When BiAsSe<sub>3</sub> (P2<sub>1</sub>/m) is calculated with PET-MAD-S 1.6 (machine-learned potential), the lowest optical phonon at the zone centre (negative if imaginary) is -28.02 cm⁻¹.

When Co<sub>7</sub>Si (cobalt silicide) (Fm-3m) is calculated with optB86b-vdW, the density of states within about 0.2 eV of the Fermi level is 1.286 states/eV per atom, the spin polarisation near the Fermi level is -64.85 % and the largest spin moment on one atom is 1.548 μB.

In the lab, VRu (CsCl type, Pm-3m) shows a band gap of 0 eV (a metal, no gap). When VRu intermetallic (Imma) is calculated with DFT (r2SCAN), the calculated band gap is 0.0 eV.

When Fe<sub>3</sub>CoPdMn intermetallic (P3m1) is calculated with DFT-PBEsol, the elastic constant C44 is 68.83 GPa, the Poisson's ratio (Hill average) is 0.304, the longitudinal speed of sound in a polycrystal is 5.117 km/s, the transverse speed of sound in a polycrystal is 2.718 km/s and the elastic Debye temperature is 395.8 K.

When Li<sub>2</sub>InNiF<sub>8</sub> (lithium indium nickel fluoride) (Cmmm) (under 3 GPa) is calculated with hybrid DFT (HSE06), the volume is 11 Å³ per atom.

When In<sub>3</sub>AsSb<sub>2</sub> (P-3m1) (ordering with P-3m1 symmetry, 17% of pairs unlike) is calculated with MS-PBEl (remark: doubtful: it includes the strain energy of another functional's geometry), the energy of formation is 0.0 eV per atom.

When FeNb<sub>2</sub>S<sub>6</sub> (iron niobium sulfide) (Cm) (uniaxial strain ∥ [010]: +1.6%, transverse dimensions constant) is calculated with HSE06+D3 (remark: doubtful), the hole mass (harmonic mean over directions) is 2.099 m_e.

We ran MS2 on Ca<sub>2</sub>ScBiO<sub>6</sub> (calcium scandium bismuth oxide) (Fm-3m) and found that its calculated band gap is 3.0 eV.

As measured, FeSn (P6/mmm) has an ordered moment of 1.55 μB (for Fe, 4.2 K). We ran DFT (r2SCAN) on iron monostannide (C2/m) (FM spin arrangement) and found that its density of states within about 0.4 eV of the Fermi level is 0.529 states/eV per atom, its spin polarisation near the Fermi level is -43.30 % and its largest spin moment on one atom is 2.452 μB.

When C18H16Cl2N4O2Se2 (P-1) is calculated with HSE06+D3, the density is 1.813 g/cm³, the mean distance to the nearest neighbour is 1.187 Å, the lattice constant a is 6.149 Å, the lattice constant b is 8.751 Å, the lattice constant c is 9.381 Å and the mean distance from the Se site to its first shell of neighbours is 1.832 Å.

When K<sub>3</sub>MoTe<sub>4</sub> (potassium molybdenum telluride) (I-43m) is calculated with v2-sregTM, the calculated band gap is 0.0 eV.

We ran rVV10 on CH<sub>7</sub>P<sub>7</sub>O<sub>4</sub> (Pc) (under 1.5 GPa) and found that its lattice constant a is 3.736 Å, its lattice constant b is 8.449 Å, its lattice constant c is 16.36 Å, its density is 1.941 g/cm³, its mean distance to the nearest neighbour is 1.500 Å and its shortest distance from P to its first shell of neighbours is 1.418 Å.